DFT results

[transition-state theory on r2SCAN+rVV10] clean (0001) facet of Ru, reaction Ru(tmm)(CO)3 → C7H5O3Ru* + H* (by C-H scission; Ru(tmm)(CO)3 = tricarbonyl(trimethylenemethane)ruthenium) at a full inhibitor layer of C6H6 (bound by C6H6 → C6H6*; 2.5 per nm²), at a gas pressure of 10 Pa, in a 1.57 nm² simulation cell (remark: not checked against measurements; an inhibitor lifts off the surface, over an unknown barrier; from a constrained structure, not a true saddle; includes a rearrangement of the surface; the inhibitors move aside, over an unknown barrier; the top may be a constrained point on the way into the layer; with estimated vibrations): log10(net TOF / s⁻¹) at 150 °C, without competing reactions = -11.4, log10(net TOF / s⁻¹) at 250 °C, without competing reactions = -9.6, log10(net TOF / s⁻¹) at 350 °C, without competing reactions = -8.2
[rev-vdW-DF2] H loss from cyclo[CH2CH2CHCHCH2CHCHCH]* to the surface, giving cyclo[CCH2CH2CHCHCH2CHCH]* + H*, on Rh(211) (remark: not checked against measurements): reaction energy with each species adsorbed separately = -0.28 eV
[r2SCAN + T-matrix and Boltzmann transport] wurtzite OZn [No. 186], scandium incorporated on the zinc sublattice, defects of charge +1 at 1×10²⁰ cm⁻³, no scattering by free electrons or holes, mean over crystal directions (remark: this method missed its lab check on dopants that give free carriers; the defect's scattering is probably a little low): drop in κ_lat at T = 300 K = 15 %, excess thermal resistivity at 300 K = 3.6 m K/kW
[DFT-r2SCAN] GaAs [F-43m], O on As's site at the Ga core of the 90° Shockley partial, Burgers vector 1/6⟨112⟩, line along ⟨110⟩, glide plane (111), core structure: glide set, with the double-period reconstruction, one defect per 16.0 Å of line (remark: not checked against measurements): +1/-1 charge-state transition energy in the bulk crystal, away from the dislocation, referenced to the bulk valence band edge = 0.71 eV